When Ge4PdPt2 [C2/m] is calculated with DFT (r2SCAN), the interband imaginary permittivity ε″ at 0.5 eV is 43, the interband imaginary permittivity ε″ at 0.75 eV is 45, the interband imaginary permittivity ε″ at 1 eV is 42, the interband imaginary permittivity ε″ at 1.25 eV is 30, the interband imaginary permittivity ε″ at 1.5 eV is 28 and the interband imaginary permittivity ε″ at 2 eV is 23.